Within DFT-r2SCAN, Pd3Pt5 (P4/mmm) is found to have a Pd 4d electron count per atom (filled states) of 9.2, a centroid of the occupied Pd 4d PDOS (E_F = 0) of -2.82 eV, a Pt 5d electron count per atom (filled states) of 8.9 and a centroid of the occupied Pt 5d PDOS (E_F = 0) of -3.24 eV.

HfZrCu (P4/mmm) was studied in DFT-r2SCAN, where its Im ε_inter at ħω = 3 eV equals 15 and its Im ε_inter at ħω = 5 eV equals 10.

Tl3BiSc2Se6 (C2/m) was studied in r2SCAN+rVV10, where its out-of-plane hole effective mass (⊥ ab) equals 0.18 m_e, its hole effective mass along b equals 0.47 m_e and its hole effective mass along [100] equals 0.48 m_e.

Within DFT-r2SCAN, KCdAsO4 (R-3) is found to have a m_h* (ab plane) of 8.4 m_e and a m_h* (∥ c) of 20 m_e.

BaCeNiSe4 (P21/m) was studied in r2SCAN+rVV10, where its electric field gradient V_zz at Ba equals 6.11 ×10²¹ V/m², its EFG asymmetry parameter η at the Ba site equals 0.50, its magnitude of C_Q(Ba) equals 34.9 MHz, its highest nuclear quadrupole resonance frequency of barium equals 18.1 MHz, its electric field gradient V_zz at Ni equals 7.86 ×10²¹ V/m² and its EFG asymmetry parameter η at the Ni site equals 0.42.

C5H3ClCuN2O2 (Pc) was studied in r2SCAN+rVV10, where its average Bader volume of Cu equals 11.7 Å^3, its average Bader volume of C equals 8.4 Å^3, its average Bader volume of O equals 15.9 Å^3, its average Bader volume of N equals 13.0 Å^3, its average Bader volume of H equals 5.3 Å^3 and its average Bader volume of Cl equals 33.5 Å^3.

Within DFT-r2SCAN, La2RhPt6B (R-3m) is found to have a 400–700 nm absorption cross section per volume of a sphere in water in the small-particle limit of 17 μm²/μm³ and a 700–1350 nm absorption cross section per volume of a sphere in water in the small-particle limit of 4.7 μm²/μm³.

Hf5Rh6Au (Immm) was studied in DFT-r2SCAN, where its unscreened plasma energy of the conduction electrons equals 3.77 eV, its minimum unscreened plasma energy over polarizations equals 2.90 eV, its ħω of the lowest plasmon equals 11.66 eV, its solar-weighted absorptance of an optically thick sample equals 48 %, its visible light transmittance of a 10 nm film equals 32 % and its width of the energy range where the principal components of Re ε differ in sign equals 0.00 eV.

Ir2Zn5 (C2/c) was studied in DFT-r2SCAN, where its average net Bader charge per Ir atom equals -0.98 e and its average net Bader charge per Zn atom equals 0.39 e.

Within DFT-r2SCAN, ZrTa3C4 (Pm-3m) is found to have a CIE L* of 69, a CIELAB red-green coordinate a* of 14, a CIE 1976 b* coordinate of 18 and a chroma in the CIE L*a*b* colour space of 23.

CuCoGaO4 (Imma) was studied in r2SCAN+U, where its splitting between the top valence band and the next same-spin band equals 0.33 eV.

Within r2SCAN+rVV10, Cs8Au3Br4 (C2/m) is found to have a bulk modulus B_0 of 11 GPa.